DFT results

- Cu2MoS4 (copper molybdenum sulfide) (space group P-42m, no. 111): HSE06 computed band gap 1.8 eV
- Na3Ni2SnO6 (sodium nickel tin oxide) (space group P-1, no. 2): HSE06 computed band gap 2.0 eV
- Sc2AsP (space group R-3m): HSE06 computed band gap 0.0 eV
- Ca2US4 (calcium uranium sulfide) (space group Pbam, no. 55): HSE06 computed band gap 2.4 eV
- K2Tl2CrCl6 (space group C2/m): HSE06 computed band gap 3.1 eV
- LaInO3 (space group P63/mmc): HSE06 computed band gap 3.6 eV
- LaZr4Se8 (lanthanum zirconium selenide) (space group R-3m, no. 166): r²SCAN+rVV10 computed band gap 0.0 eV
- Ti3Au4Sn4 (space group I-42m): r²SCAN computed band gap 0.5 eV
- FeOsO4 (iron osmium oxide) (space group I4_1md, no. 109): HSE06 computed band gap 1.3 eV
- CrThS3 (chromium thorium sulfide) (space group Pnma, no. 62): HSE06 computed band gap 2.0 eV
- Li3Fe4CrO8 (lithium iron chromium oxide) (space group C2/m, no. 12): HSE06 computed band gap 0.8 eV
- C10H14O3 (space group P2_1, no. 4): HSE06 computed band gap 4.6 eV
- Rb2OSeCl4 (space group Cmcm, no. 63): HSE06 computed band gap 4.0 eV
- BaAuBi intermetallic (space group I4_1md, no. 109): HSE06 computed band gap 0.0 eV
- C29H33BNO2P (space group P1, no. 1): HSE06 computed band gap 4.4 eV
- C10H12O3 (space group P-1, no. 2): HSE06 computed band gap 4.6 eV
- V3W3B8 (vanadium tungsten boride) (space group Pmm2, no. 25): r²SCAN computed band gap 0.0 eV
- BaCu2RhF8 (space group C2/m): r²SCAN computed band gap 0.0 eV
- MnAuSe2 (manganese gold selenide) (space group R-3m, no. 166): HSE06 computed band gap 0.0 eV
- Ta3Mn intermetallic (space group P4/mmm, no. 123): r²SCAN computed band gap 0.0 eV
- Pb2ZrTiO6 (lead zirconium titanium oxide) (space group R3m, no. 160): GW (G0W0 from r²SCAN) computed band gap 4.2 eV
- Rb5Fe3O6 (rubidium iron oxide) (space group I-42d, no. 122): HSE06 computed band gap 2.9 eV
- Na2CrZr2S6 (space group C2/m): HSE06 computed band gap 0.0 eV
- Rb2MoAs2O9 (space group P-1, no. 2): HSE06 computed band gap 4.3 eV